DFT results

According to DFT (r2SCAN), hexagonal MnAu5 [#189] (external pressure of 3 GPa) has a change in volume of -1.999 %.
According to hybrid DFT (HSE06), ZrWS2Te2 [P3m1] (on the lattice of TiWS2Te2) has a calculated band gap of 0.0 eV.